Simulation summary

Q: What does r2SCAN + Boltzmann transport with electron-phonon scattering give for Hg1 Tl1 (Pm-3m) (remark: this method missed its lab check; the phonons aren't converged)?
A: The phonon contribution to the electrical resistivity at 295 K is 39.6 μΩ cm and the electron mean free path λ at 295 K, from the ρλ product and the phonon-limited resistivity is 2.28 nm.

Task: estimate the optB88-vdW//r2SCAN+rVV10 result for the reaction Ge-H* + SiHCl3 → Ge-SiHCl2* + HCl on Si0.5Ge0.5(100)-(2×1), with one H on each dimer atom (1.22 nm² cell) (remark: not checked against measurements; one random arrangement of the alloy; other bonds change too).
Answer: ΔE_rxn (separated reactants → adsorbed products) 0.13 eV, ΔE_r for non-interacting reactants going to non-interacting products 0.31 eV and reaction energy for desorption of the gaseous product 0.18 eV